r2SCAN+rVV10 run on Tm5Sb3 (Pnma, #62) finished: electrons per atom (filled shells, Tm 5d) = 2.2, band centre from the Fermi level (filled shells, Tm 5d) = -2.14 eV, electrons per atom (filled shells, Sb 5s) = 1.4, band centre from the Fermi level (filled shells, Sb 5s) = -10.08 eV, electrons per atom (filled shells, Sb 5p) = 3.7, band centre from the Fermi level (filled shells, Sb 5p) = -3.33 eV
r²SCAN run on Pd4Au2Zn3 (C2/m) finished: electrons per atom (filled shells, Pd 4d) = 9.5, band centre from the Fermi level (filled shells, Pd 4d) = -2.65 eV, electrons per atom (filled shells, Au 5d) = 9.8, band centre from the Fermi level (filled shells, Au 5d) = -4.76 eV, electrons per atom (filled shells, Zn 3d) = 10, band centre from the Fermi level (filled shells, Zn 3d) = -7.34 eV
HSE06 run on RbTlSe4 (Cm, #8) finished: calculated least direct gap = 0.20 eV, calculated band gap with spin-orbit coupling = 0.08 eV, calculated least direct gap with spin-orbit coupling = 0.08 eV
r²SCAN run on Tl2BaPaF8 (I-4m2, #119) finished: mean electron effective mass = 48.00 electron masses
r²SCAN run on LiCaP3O9 (P-1, #2) finished: elastic constant (C45) = 6.8 GPa, elastic constant (C46) = 3.5 GPa, elastic constant (C56) = 7.7 GPa
r²SCAN run on Zr2MnGa2 (P4/mbm, #127) finished: quadrupole coupling size (Mn) = 22.2 MHz, highest NQR line (Mn) = 6.63 MHz, field gradient Vzz (Ga) = -3.51 ×10²¹ V/m², field gradient's asymmetry (Ga) = 0.67, quadrupole coupling size (Ga) = 14.5 MHz, highest NQR line (Ga) = 7.78 MHz
r²SCAN run on Sr2CaPd9 (R-3m, #166) finished: electrons per atom (filled shells, Pd 4d) = 9.5, band centre from the Fermi level (filled shells, Pd 4d) = -2.47 eV
r²SCAN run on PdAu6In2 (C2/m, #12) finished: states at the Fermi level per eV per atom of its element (Pd 4d) = 0.21, states at the Fermi level per eV per atom of its element (Au 5d) = 0.083, states at the Fermi level per eV per atom of its element (In 5s) = 0.12, states at the Fermi level per eV per atom of its element (In 5p) = 0.36
r²SCAN run on TmMn4Al8 (I4/mmm) finished: net moment without 4f moments = 0.00 μB per formula unit
r²SCAN run on ScAgGa4 (Immm, #71) finished: colour CIELAB (L*) = 84, colour CIELAB (a*) = -1, colour CIELAB (b*) = 0.00, colour CIELAB (C*) = 1
r2SCAN+rVV10 run on C10H12AgF3N2O2 (P-1, #2) finished: mean Bader basin volume (Ag) = 20.1 Å³, mean Bader basin volume (C) = 8.0 Å³, mean Bader basin volume (O) = 16.6 Å³, mean Bader basin volume (N) = 13.1 Å³, mean Bader basin volume (H) = 5.9 Å³, mean Bader basin volume (F) = 14.8 Å³
r²SCAN run on calcite CaCO3 (R-3c) finished: mean Bader charge (Ca) = 1.67 e, mean Bader charge (C) = 2.37 e, mean Bader charge (O) = -1.35 e